| Crystal | Theory | Separation work [J m⁻²] | Work of adhesion (capped at twice the metal surface energy) [J m⁻²] | Wetting angle θ [deg] | Interface spacing [Å] |
|---|---|---|---|---|---|
| film of Al3Sc(111) on TaC(001) | r²SCAN+rVV10 | 1.92 | 1.92 | 74 | 2.31 |